Computed values

- clean Ti(0001), O atom (in O2Ru; bonded to Ru, and to 3 Ti of the surface; one of 2 alike) of reacted RuO4 (split into ORu (on Ti) and 3 × O (on Ti)), θ = 0.84 nm⁻²: RPBE ΔSCF on r²SCAN+rVV10 geometries (remark: its lab check passed, but had no case like this; other products may be lower) O 1s binding energy (referenced to the Fermi level, calibrated to one measured line) 530.77 eV